Simulation summary

HSE06 gives S substituting for Se in Cu2HgSnSe2Te2 (space group C2) (1 in 8) (remark: doubtful: it includes the strain energy of another functional's geometry) an energy of substitution of 0.04 eV.
r²SCAN predicts that a neutral aluminum-site vacancy (next to 6 Al and 6 Cr) in TiCrAlC (space group P-6m2) (32-atom cell) (remark: doubtful) has a highest spin magnetic moment among all atomic sites of 1.920 μ_B.
r2SCAN+SOC predicts that a neutral Al vacancy (site 1 of 3) in La2Au3AgAl4 (space group P-4m2) (30-atom cell) has a DOS within ~0.4 eV of E_F of 0.544 states/eV per atom.
PBEsol gives a (100) film of CuNiO2 (about 7 Å thick (on the ordered crystal's own axes)) a net spin moment of 0.26 μB per atom.